CsK2PdO2 in Pnnm; r2SCAN+rVV10; V_zz(Cs) 17.3 ×10²¹ V/m²; η of the EFG at Cs 0.20; Cs NQCC (absolute value) 1.44 MHz; maximum cesium nuclear quadrupole resonance (NQR) frequency 0.307 MHz; V_zz(K) 3.91 ×10²¹ V/m²; η of the EFG at K 0.14
Sc5SnTe5 in C2/m, monoclinic; r2SCAN+rVV10; enthalpy of formation -1.30 eV per atom
Ba2NiAgZn6 in Fm-3m; r2SCAN meta-GGA; interband contribution to ε_2 at 0.5 eV 10; interband contribution to ε_2 at 0.75 eV 27; interband contribution to ε_2 at 1 eV 8.3; interband contribution to ε_2 at 1.25 eV 8.8; interband contribution to ε_2 at 1.5 eV 12; interband contribution to ε_2 at 2 eV 28
Ca2Au2Sn in P4/mbm; r2SCAN meta-GGA; Au 5d orbital occupancy per atom 9.8; barycentre of the filled part of the Au 5d band referenced to the Fermi energy -4.82 eV; Sn 5s orbital occupancy per atom 1.8; barycentre of the filled part of the Sn 5s band referenced to the Fermi energy -7.07 eV; Sn 5p orbital occupancy per atom 3.4; barycentre of the filled part of the Sn 5p band referenced to the Fermi energy -2.20 eV
BaOs2Si2 in Fddd; r2SCAN meta-GGA; mean Bader atomic volume of barium 24.6 Å³; mean Bader atomic volume of osmium 25.8 Å³; mean Bader atomic volume of silicon 13.2 Å³
Sr2Ga3Si2 in C2/m; r2SCAN meta-GGA; calculated E_gap 0.00 eV
La2YSnN in P4/mmm; r2SCAN+rVV10; Fermi-level DOS including spin-orbit effects 0.67 per eV per atom
VRe2O9 in Cmc2_1, orthorhombic; r2SCAN+U+rVV10; V_zz(V) 0.77 ×10²¹ V/m²; η of the EFG at V 0.65; V NQCC (absolute value) 0.974 MHz; maximum vanadium nuclear quadrupole resonance (NQR) frequency 0.200 MHz